First-principles data

rearranged form of amorphous HfO2 with F, then modified (O replaced by 2 F: 5.0 per nm²), recoil ejection of HfF5 from the surface, whole HfF5 group kicked away from the surface along its normal, ligands shared with neighbours included, 2 Hf-F and 4 F-Hf surface bonds, Hf 1.82 Å below the topmost atom, 1.19 nm² slab cell at 0 K
functional: r2SCAN molecular dynamics
remark: not checked against measurements; may be off, as the trajectory didn't conserve energy well; a learned potential made the glass
estimated residual outward kinetic energy of HfF4 after escape, for a recoil energy of 7.741 eV: 0.11 eV